Task: estimate the HISS result for interstitial Ir in α-Al2O3 in R-3c (net spin 0 μB at charge +3 and 1 μB at charge +2, in a metastable form at charge +2) (remark: the same atoms are lower as another defect; such values missed their lab check).
Answer: relaxation energy (charge +3, from the geometry of charge +2) 1.99 eV, Huang Rhys factor (charge +3, from the geometry of charge +2) 29, effective phonon energy (charge +3, along the +3/+2 configuration coordinate) 63 meV, relaxation energy (charge +2, from the geometry of charge +3) 1.97 eV, Huang Rhys factor (charge +2, from the geometry of charge +3) 32 and effective phonon energy (charge +2, along the +3/+2 configuration coordinate) 56 meV

Q: What does hybrid DFT (HSE06) give for a Ba-for-Hf substitution (Ba_Hf) in baddeleyite-type hafnium(IV) oxide (net spin 1 μB at charge -1 and 0 μB at charge -2) (remark: one charge is never the lowest (negative U); such values missed their lab check)?
A: The relaxation energy (charge -1, from the geometry of charge -2) is 1.19 eV, the Huang Rhys factor (charge -1, from the geometry of charge -2) is 48, the effective phonon energy (charge -1, along the -1/-2 configuration coordinate) is 21 meV, the relaxation energy (charge -2, from the geometry of charge -1) is 1.62 eV, the Huang Rhys factor (charge -2, from the geometry of charge -1) is 64 and the effective phonon energy (charge -2, along the -1/-2 configuration coordinate) is 22 meV.

Q: What does HISS give for Os on Ga's site in wurtzite GaN in P63mc (net spin 0 μB at charge +1 and 1 μB at charge 0) (remark: such values missed their lab check)?
A: The relaxation energy (charge +1, from the geometry of charge 0) is 0.73 eV, the Huang Rhys factor (charge +1, from the geometry of charge 0) is 18, the effective phonon energy (charge +1, along the +1/0 configuration coordinate) is 36 meV, the relaxation energy (charge 0, from the geometry of charge +1) is 0.69 eV, the Huang Rhys factor (charge 0, from the geometry of charge +1) is 17 and the effective phonon energy (charge 0, along the +1/0 configuration coordinate) is 35 meV.

Task: estimate the DD-r²SCAN result for a vacancy–P defect pair (V_O–P_Si) in alpha-quartz silicon(IV) oxide (net spin 0 μB at charge +1 and 1 μB at charge 0, in a metastable form at charge 0) (remark: such values missed their lab check).
Answer: relaxation energy (charge +1, from the geometry of charge 0) 2.39 eV and relaxation energy (charge 0, from the geometry of charge +1) 2.54 eV

Task: estimate the DD-r²SCAN result for an Ir-for-Ga substitution (Ir_Ga) in indium gallium zinc oxide in #10 (with its cations ordered, net spin 1 μB at charge +1 and 2 μB at charge 0) (remark: a lower electronic state was found; such values missed their lab check).
Answer: relaxation energy (charge +1, from the geometry of charge 0) 1.23 eV, Huang Rhys factor (charge +1, from the geometry of charge 0) 26, effective phonon energy (charge +1, along the +1/0 configuration coordinate) 45 meV, relaxation energy (charge 0, from the geometry of charge +1) 1.24 eV, Huang Rhys factor (charge 0, from the geometry of charge +1) 31 and effective phonon energy (charge 0, along the +1/0 configuration coordinate) 36 meV

Q: What does DD-r²SCAN give for Mo on Ge's site in diamond-cubic Ge in Fd-3m (net spin 2 μB at charge 0 and 1 μB at charge -1) (remark: the spin is unsure; one charge would lose its carrier to a band; such values missed their lab check)?
A: The relaxation energy (charge 0, from the geometry of charge -1) is 0.07 eV, the Huang Rhys factor (charge 0, from the geometry of charge -1) is 3.3, the effective phonon energy (charge 0, along the 0/-1 configuration coordinate) is 20 meV, the relaxation energy (charge -1, from the geometry of charge 0) is 0.07 eV, the Huang Rhys factor (charge -1, from the geometry of charge 0) is 3.2 and the effective phonon energy (charge -1, along the 0/-1 configuration coordinate) is 21 meV.

Q: What does DD-r²SCAN give for interstitial H in β-Si3N4 in P63/m (net spin 0 μB at charge +1 and 1 μB at charge 0, in a metastable form at charge 0) (remark: one charge is never the lowest (negative U); such values missed their lab check)?
A: The relaxation energy (charge +1, from the geometry of charge 0) is 1.98 eV, the Huang Rhys factor (charge +1, from the geometry of charge 0) is 31, the effective phonon energy (charge +1, along the +1/0 configuration coordinate) is 59 meV, the effective phonon energy (charge 0, along the +1/0 configuration coordinate) is 54 meV and the emission width at 0 K (hole capture at charge 0) is 0.89 eV.

Q: What does DD-r²SCAN give for a Pt-for-Hf substitution (Pt_Hf) in hafnium zirconate in #7 (net spin 0 μB at charge -2 and 1 μB at charge -3, in a metastable form at charge -2) (remark: it has rearranged away from the named sites; one charge is never the lowest (negative U); such values missed their lab check)?
A: The relaxation energy (charge -2, from the geometry of charge -3) is 1.82 eV, the Huang Rhys factor (charge -2, from the geometry of charge -3) is 42, the effective phonon energy (charge -2, along the -2/-3 configuration coordinate) is 39 meV, the relaxation energy (charge -3, from the geometry of charge -2) is 1.78 eV, the Huang Rhys factor (charge -3, from the geometry of charge -2) is 59 and the effective phonon energy (charge -3, along the -2/-3 configuration coordinate) is 27 meV.

Task: estimate the DFT (r2SCAN) result for C in an interstitial position (C_i) in wurtzite aluminium nitride (net spin 0 μB at charge +4 and 1 μB at charge +3) (remark: one charge is never the lowest (negative U); the same atoms are lower as another defect; an unsure charge correction; such values missed their lab check).
Answer: relaxation energy (charge +4, from the geometry of charge +3) 1.36 eV, Huang Rhys factor (charge +4, from the geometry of charge +3) 19, effective phonon energy (charge +4, along the +4/+3 configuration coordinate) 68 meV, relaxation energy (charge +3, from the geometry of charge +4) 1.24 eV, Huang Rhys factor (charge +3, from the geometry of charge +4) 18 and effective phonon energy (charge +3, along the +4/+3 configuration coordinate) 63 meV

Q: What does DFT (r2SCAN) give for Zn in an interstitial position (Zn_i) in zinc-blende SiGe (an ordered alloy, net spin 0 μB at charge +2 and 1 μB at charge +1) (remark: one charge would lose its carrier to a band; such values missed their lab check)?
A: The relaxation energy (charge +2, from the geometry of charge +1) is 0.01 eV, the Huang Rhys factor (charge +2, from the geometry of charge +1) is 0.59, the effective phonon energy (charge +2, along the +2/+1 configuration coordinate) is 25 meV, the relaxation energy (charge +1, from the geometry of charge +2) is 0.01 eV, the Huang Rhys factor (charge +1, from the geometry of charge +2) is 0.59 and the effective phonon energy (charge +1, along the +2/+1 configuration coordinate) is 25 meV.

Q: What does DD-r²SCAN give for a W-for-Zr substitution (W_Zr) in monoclinic zirconium(IV) oxide (net spin 2 μB at charge 0 and 3 μB at charge -1) (remark: such values missed their lab check)?
A: The relaxation energy (charge 0, from the geometry of charge -1) is 1.37 eV, the Huang Rhys factor (charge 0, from the geometry of charge -1) is 36, the effective phonon energy (charge 0, along the 0/-1 configuration coordinate) is 33 meV and the effective phonon energy (charge -1, along the 0/-1 configuration coordinate) is 26 meV.

Task: estimate the hybrid DFT (HSE06) result for a vacancy of O in HfSiO4 in I41/amd (net spin 1 μB at charge -1 and 0 μB at charge -2) (remark: one charge is never the lowest (negative U); the spin is unsure; a lower electronic state was found; such values missed their lab check).
Answer: relaxation energy (charge -1, from the geometry of charge -2) 1.04 eV, Huang Rhys factor (charge -1, from the geometry of charge -2) 35, effective phonon energy (charge -1, along the -1/-2 configuration coordinate) 23 meV, relaxation energy (charge -2, from the geometry of charge -1) 1.03 eV, Huang Rhys factor (charge -2, from the geometry of charge -1) 32 and effective phonon energy (charge -2, along the -1/-2 configuration coordinate) 25 meV

Q: What does HISS give for Ge on Si's site next to a vacancy of Si in diamond cubic Si in Fd-3m (net spin 0 μB at charge 0 and 1 μB at charge -1, in a metastable form at charge -1) (remark: the spin is unsure; a lower electronic state was found; such values missed their lab check)?
A: The relaxation energy (charge 0, from the geometry of charge -1) is 0.27 eV, the Huang Rhys factor (charge 0, from the geometry of charge -1) is 20, the effective phonon energy (charge 0, along the 0/-1 configuration coordinate) is 13 meV, the relaxation energy (charge -1, from the geometry of charge 0) is 0.26 eV, the Huang Rhys factor (charge -1, from the geometry of charge 0) is 20 and the effective phonon energy (charge -1, along the 0/-1 configuration coordinate) is 13 meV.

Task: estimate the DFT (r2SCAN) result for a Ti-for-Ge substitution (Ti_Ge) in rutile germanium(IV) oxide in #136 (net spin 0 μB at charge 0 and 1 μB at charge -1) (remark: one charge would lose its carrier to a band; such values missed their lab check).
Answer: relaxation energy (charge 0, from the geometry of charge -1) 0.72 eV, Huang Rhys factor (charge 0, from the geometry of charge -1) 9.2, effective phonon energy (charge 0, along the 0/-1 configuration coordinate) 69 meV, effective phonon energy (charge -1, along the 0/-1 configuration coordinate) 59 meV and emission width at 0 K (hole capture at charge -1) 0.58 eV

Task: estimate the hybrid DFT (HSE06) result for N in an interstitial position (N_i) in 4H-carborundum (net spin 1 μB at charge 0 and 0 μB at charge -1, in a metastable form at charge -1) (remark: such values missed their lab check).
Answer: relaxation energy (charge 0, from the geometry of charge -1) 1.03 eV, Huang Rhys factor (charge 0, from the geometry of charge -1) 23, effective phonon energy (charge 0, along the 0/-1 configuration coordinate) 43 meV, relaxation energy (charge -1, from the geometry of charge 0) 0.72 eV, Huang Rhys factor (charge -1, from the geometry of charge 0) 13 and effective phonon energy (charge -1, along the 0/-1 configuration coordinate) 52 meV

Task: estimate the DD-r²SCAN result for a Ni substitutional (Ni_C) in cubic diamond (carbon) (net spin 2 μB at charge 0 and 3 μB at charge -1) (remark: the spin is unsure; such values missed their lab check).
Answer: relaxation energy (charge 0, from the geometry of charge -1) 0.19 eV, Huang Rhys factor (charge 0, from the geometry of charge -1) 3.9, effective phonon energy (charge 0, along the 0/-1 configuration coordinate) 50 meV, relaxation energy (charge -1, from the geometry of charge 0) 0.20 eV, Huang Rhys factor (charge -1, from the geometry of charge 0) 4.0 and effective phonon energy (charge -1, along the 0/-1 configuration coordinate) 51 meV